{"formula": "tetragonal TaLiN2", "sg": "I-42d", "case": "on the lattice of LiVN2", "xc": "r²SCAN", "mean distance to the nearest neighbour [Å]": 1.927, "mean distance from the Ta site to its 4 nearest neighbours [Å]": 1.908}
{"formula": "SnTiO3", "sg": "P21/m", "xc": "HSE", "computed smallest direct gap [eV]": 3.208}